When VPt₂S₄Te₂ [C2/m, #12] is calculated with rVV10 (remark: without LO-TO splitting), the top zone-centre optical mode is 313 cm^-1.
When ordered AlP₀.₂₅As₀.₇₅ [P3m1, #156] is calculated with PBEsol (remark: without LO-TO splitting), the top zone-centre optical mode is 429 cm^-1.
When Ti₄Mo₃ [C2/m, #12] is calculated with PET-OMat-S (machine-learned potential) (remark: without LO-TO splitting), the top zone-centre optical mode is 256 cm^-1.
We ran PBEsol on TiPd4 [I4/m] (remark: without LO-TO splitting) and found that its top zone-centre optical mode is 201 cm^-1.